2H-WS2 (P63/mmc) with Mn on 4.17% of the W sites (7.7×10²⁰ cm⁻³) (bulk layered crystal, periodic array of neutral dopants, at the undoped r2SCAN+rVV10 lattice, site symmetry mm2, no spin-orbit coupling) was studied in TASK on r²SCAN+rVV10 geometries (remark: not checked against measurements; another form is close in energy, and other methods may prefer it; the valence band edge is ill-defined), where its shift on doping of the lowest level into which the valence band edge splits (majority spin) equals -0.303 eV, its spectral weight of the lowest level into which the valence band edge splits (majority spin) equals 48 %, its shift on doping of the second-lowest level into which the valence band edge splits (majority spin) equals 0.155 eV, its spectral weight of the second-lowest level into which the valence band edge splits (majority spin) equals 27 %, its shift on doping of the third-lowest level into which the valence band edge splits (majority spin) equals 0.557 eV and its spectral weight of the third-lowest level into which the valence band edge splits (majority spin) equals 21 %.
In2O3 (cubic, Ia-3) with a substitutional B content of 9.5×10²⁰/cm³ (3.12% of In lattice sites) (periodic array of neutral dopants, site beside 6 O, at the undoped r2SCAN lattice, site symmetry 1, no spin-orbit coupling) was studied in r²SCAN (remark: not checked against measurements; another form is close in energy, and other methods may prefer it), where its shift on doping of the lowest level into which the valence band edge splits equals -0.165 eV, its spectral weight of the lowest level into which the valence band edge splits equals 32 %, its shift on doping of the second-lowest level into which the valence band edge splits equals 0.092 eV and its spectral weight of the second-lowest level into which the valence band edge splits equals 45 %.
P-substituted AlN (P63mc, N-site dopant fraction 2.78%, dopant concentration 1.3×10²¹ cm⁻³) (periodic array of neutral dopants, at the undoped r2SCAN lattice, no spin-orbit coupling) was studied in LAK on r²SCAN geometries (remark: not checked against measurements; the valence band edge is ill-defined), where its shift on doping of the lowest level into which the valence band edge splits equals -0.228 eV, its spectral weight of the lowest level into which the valence band edge splits equals 63 %, its shift on doping of the second-lowest level into which the valence band edge splits equals 0.497 eV and its spectral weight of the second-lowest level into which the valence band edge splits equals 34 %.
2H-MoS2 (P63/mmc) with Si on 2.08% of the S sites (7.7×10²⁰ cm⁻³) (bulk layered crystal, periodic array of neutral dopants, at the undoped r2SCAN+rVV10 lattice, no spin-orbit coupling) was studied in r²SCAN on r²SCAN+rVV10 geometries (remark: not checked against measurements; the valence band edge is ill-defined), where its shift on doping of the lowest level into which the valence band edge splits equals -0.203 eV, its spectral weight of the lowest level into which the valence band edge splits equals 52 %, its shift on doping of the second-lowest level into which the valence band edge splits equals 0.368 eV and its spectral weight of the second-lowest level into which the valence band edge splits equals 46 %.
Within HSE06 on r²SCAN geometries, InGaZnO4 (R3m) with Ti on 25% of the Zn sites (3.1×10²¹ cm⁻³) (crystal with Ga and Zn in separate layers, periodic array of neutral dopants, at the undoped r2SCAN lattice, site symmetry m, no spin-orbit coupling) (remark: not checked against measurements; another form is close in energy, and other methods may prefer it; the valence band edge is ill-defined) is found to have a shift on doping of the lowest level into which the valence band edge splits (majority spin) of -2.032 eV, a spectral weight of the lowest level into which the valence band edge splits (majority spin) of 9 %, a shift on doping of the second-lowest level into which the valence band edge splits (majority spin) of -0.935 eV, a spectral weight of the second-lowest level into which the valence band edge splits (majority spin) of 24 %, a shift on doping of the third-lowest level into which the valence band edge splits (majority spin) of -0.704 eV and a spectral weight of the third-lowest level into which the valence band edge splits (majority spin) of 9 %.
c-SrTiO3:W (Pm-3m) with W_Ti on 12.5% of Ti sites, 2.1×10²¹ cm⁻³ (periodic array of neutral dopants, at the undoped r2SCAN lattice, no spin-orbit coupling) was studied in r²SCAN (remark: not checked against measurements), where its shift on doping of the lowest level into which the valence band edge splits equals -0.416 eV, its spectral weight of the lowest level into which the valence band edge splits equals 33 %, its shift on doping of the second-lowest level into which the valence band edge splits equals -0.147 eV and its spectral weight of the second-lowest level into which the valence band edge splits equals 66 %.
4H-SiC:In (P63mc, 0.781% of Si sites, [In] = 3.8×10²⁰ cm⁻³) (periodic array of neutral dopants, site beside 4 C (hexagonal), at the undoped r2SCAN lattice, site symmetry 3m, no spin-orbit coupling) was studied in TASK on r²SCAN geometries (remark: not checked against measurements; another form is close in energy, and other methods may prefer it; its carriers are neither clearly free nor bound; the valence band edge is ill-defined), where its shift on doping of the lowest level into which the valence band edge splits (minority spin) equals -0.085 eV, its spectral weight of the lowest level into which the valence band edge splits (minority spin) equals 54 %, its shift on doping of the second-lowest level into which the valence band edge splits (minority spin) equals 0.172 eV and its spectral weight of the second-lowest level into which the valence band edge splits (minority spin) equals 41 %.
4H-SiC:Mg (P63mc, 1.56% of Si sites, [Mg] = 7.6×10²⁰ cm⁻³) (periodic array of neutral dopants, site beside 4 C (quasi-cubic), at the undoped r2SCAN lattice, site symmetry 3m, no spin-orbit coupling) was studied in r²SCAN (remark: not checked against measurements; another form is close in energy, and other methods may prefer it; the valence band edge is ill-defined), where its shift on doping of the lowest level into which the valence band edge splits (minority spin) equals -0.085 eV, its spectral weight of the lowest level into which the valence band edge splits (minority spin) equals 76 %, its shift on doping of the second-lowest level into which the valence band edge splits (minority spin) equals 0.513 eV and its spectral weight of the second-lowest level into which the valence band edge splits (minority spin) equals 22 %.